DFT results

Compound & System & Functional & Result \\
\hline
fourth intermediate in the aqueous cleavage of the Si-N bond of Si(NH2)2(OH)-NHSiH3 (a cluster model of silicon nitride) by water & 6 further explicit waters, in pure water, associative path; at this point: adduct & B3LYP-D4/C-PCM & Si–N_LG distance (LG: leaving group) 1.966 Å \\
first transition state of the Si-N bond-breaking wet-etch reaction between aqueous H₃PO₄ and SiF₃-N(SiH₃)₂ (SiN_x cluster model) & no further explicit waters, etchant at 1 mol/L, associative path; at this point: Si-O forms & B3LYP-D4/C-PCM & Si–N_LG distance (LG: leaving group) 1.692 Å; imaginary frequency (absolute value) 96 1/cm; length of the partially formed Si-O bond 2.313 Å; ∠(incoming group···central atom–leaving group) 84 deg \\
the first intermediate in the aqueous cleavage of the Si-N bond of SiF2-NH in the ring SiF2NH(SiH2NH)3 (a cluster model of silicon nitride) by water & 3 further explicit waters, in pure water, associative path; at this point: adduct & B3LYP-D4/C-PCM & Si–N_LG distance (LG: leaving group) 1.722 Å; interatomic distance between Si and O in the new bond 1.901 Å; angle between the newly bound group and the leaving group at the reaction center 89 deg \\
the first intermediate in the aqueous cleavage of the Si-N bond of Si(OSiH3)3-NHSiH3 (a cluster model of silicon oxynitride) by H2F3⁻ & 3 further explicit waters, etchant at 1 mol/L, associative path; at this point: adduct & B3LYP-D4/C-PCM & Si–N_LG distance (LG: leaving group) 1.751 Å; interatomic distance between Si and F in the new bond 1.781 Å; angle between the newly bound group and the leaving group at the reaction center 87 deg \\
the third transition state in the aqueous cleavage of the Si-N bond of SiF3-N(CH3)SiH3 (a cluster model of SiCN) by OH⁻ & 3 further explicit waters, etchant at 1 mol/L, associative path; at this point: H transfer & B3LYP-D4/C-PCM & Si–N_LG distance (LG: leaving group) 2.026 Å; imaginary frequency (absolute value) 252 1/cm \\
INT2, aqueous Si–N bond cleavage of silicon nitride cluster Si(NH₂)F₂–N(SiH₃)₂ by H₃PO₄ with H₃O⁺ & 3 further explicit waters, etchant at 1 mol/L, its parts already together, associative path; at this point: adduct & B3LYP-D4/C-PCM & Si–N_LG distance (LG: leaving group) 1.790 Å \\
fourth transition state in the aqueous cleavage of the Si-N bond of Si(NHSiH3)(NH2)2-NH2 (a cluster model of silicon nitride) by two HF & 3 further explicit waters, etchant at 1 mol/L, its parts already together, associative path; at this point: H transfer & B3LYP-D4/C-PCM & Si–N_LG distance (LG: leaving group) 2.012 Å; imaginary frequency (absolute value) 936 1/cm \\
aqueous-phase SiF₃-N(CH₃)SiH₃ & before any attack on the bond shown by the dash & B3LYP-D4/C-PCM & Si–N_LG distance (LG: leaving group) 1.668 Å \\
sixth transition state in the aqueous cleavage of the Si-N bond of Si(NH2)2(OH)-N(SiH3)2 (a cluster model of silicon nitride) by HF with HCl & 3 further explicit waters, etchant at 1 mol/L, its parts already together, associative path; at this point: Si-N breaks & B3LYP-D4/C-PCM & Si–N_LG distance (LG: leaving group) 2.637 Å; imaginary frequency (absolute value) 96 1/cm \\
first-order saddle point of the gas-phase silylation reaction Sc(N(CH₃)₂)3 + Si₂H₆ -> Sc(N(CH₃)₂)2(SiH₃) + SiH₃N(CH₃)₂ & singlet path, step 2 of 2 & ωB97X-D3(BJ) & Si-N internuclear distance for the bond formed in going from reactants to products 1.88 Å; Mayer bond order of the new Si–N bond made by the reaction 0.69 \\
gas-phase ligand exchange SiH(N(CH3)2)3 + Al(CH3)3 → SiH(CH3)(N(CH3)2)2 + Al(N(CH3)2)(CH3)2 & - & ωB97X-D3(BJ) & reacting Si-N bond length in reactant 1 1.72 Å; Mayer bond order (MBO) of the reactive Si–N bond in the first reactant 1.14; q(Si) (Hirshfeld, reactant 1) 0.41 e; second reactant's reacting Al–C bond length 1.96 Å; Mayer bond order (MBO) of the reactive Al–C bond in the second reactant 1.05; Hirshfeld charge of the aluminum atom in the second reactant 0.59 e \\
fifth intermediate in the aqueous cleavage of the Si-N bond of SiF2-NH in the ring SiF2NH(SiH2NH)2 (a cluster model of silicon nitride) by water (helped by H3PO4) & 3 further explicit waters, etchant at 1 mol/L, associative path; at this point: adduct & B3LYP-D4/C-PCM & Si–N_LG distance (LG: leaving group) 1.987 Å; interatomic distance between Si and O in the new bond 1.627 Å; angle between the newly bound group and the leaving group at the reaction center 92 deg \\
TS3, acid (H₃O⁺) hydrolysis of the Si-N bond of Si(NH₂)₂(OH)-NH₂ (SiN_x cluster), aq. & 3 further explicit waters, etchant at 1 mol/L, associative path; at this point: 2 H transfers & B3LYP-D4/C-PCM & Si–N_LG distance (LG: leaving group) 2.032 Å; imaginary frequency (absolute value) 765 1/cm \\
intermediate in the aqueous cleavage of the Si-N bond of Si(NH2)2F-N(SiH3)2 (a cluster model of silicon nitride) by OH⁻ with N(CH3)4⁺ & 3 further explicit waters, etchant at 1 mol/L, its parts already together, associative path; at this point: adduct & B3LYP-D4/C-PCM & Si–N_LG distance (LG: leaving group) 1.783 Å; interatomic distance between Si and O in the new bond 1.784 Å; angle between the newly bound group and the leaving group at the reaction center 94 deg \\
the second transition state in the aqueous cleavage of the Si-N bond of Si(NHSiH3)2(NH2)-NHSiH3 (a cluster model of silicon nitride) by HF2⁻ with NH4⁺ & 3 further explicit waters, etchant at 1 mol/L, its parts already together, associative path; at this point: H transfer & B3LYP-D4/C-PCM & Si–N_LG distance (LG: leaving group) 1.818 Å; imaginary frequency (absolute value) 890 1/cm \\
third transition structure along the Si–N scission pathway for the aqueous reaction of H₂PO₄⁻ with silicon nitride modeled as a Si(OH)F₂-NHSiH₃ cluster & 3 further explicit waters, etchant at 1 mol/L, associative path; at this point: Si-N breaks & B3LYP-D4/C-PCM & Si–N_LG distance (LG: leaving group) 2.497 Å; imaginary frequency (absolute value) 145 1/cm \\